Simulation summary

CH₂NH* → CH₂* + NH* on Si-terminated PtSi(011) (b < a < c) was studied in optB88-vdW//rev-vdW-DF2 (remark: not checked against measurements; the surface itself rearranges), where its energy change of the surface reaction, each species adsorbed on its own equals 0.73 eV.

AlCl* + H* → Al* + HCl* on the Al-terminated RuAl(100) surface was studied in rev-vdW-DF2 (remark: this method puts whole depositions too far uphill), where its energy change of the surface reaction, each species adsorbed on its own equals 1.73 eV.

the elementary step CH₃OH* + * → CH₃* + OH* on Rh(211) was studied in optB88-vdW//rev-vdW-DF2 (remark: not checked against measurements), where its energy change of the surface reaction, each species adsorbed on its own equals -0.85 eV.

Within optB88-vdW//r2SCAN+rVV10, the reaction N-H* + Ru(dmpd)2 → N-Ru(dmpd)* + Hdmpd (Ru(dmpd)2 = bis(2,4-dimethylpentadienyl)ruthenium) at a full inhibitor layer of acetylacetone (enol) (bound by Hacac + NH2* → C5H7O2* + NH3; 3.4 per nm²), less one molecule per cell, on NH₂/NH-terminated amorphous Si₃N₄ (4.3 NH₂/nm², 4.3 NH/nm²) (1.16 nm² of surface per supercell) (remark: not checked against measurements; its edge-sharing tetrahedra may be unusually reactive; one patch of a glass that a learned potential made; the slab has a lower form) is found to have a reaction energy from the separated reactants to the adsorbed products of 1.53 eV and an E(separated products) − E(separated reactants) of 1.68 eV.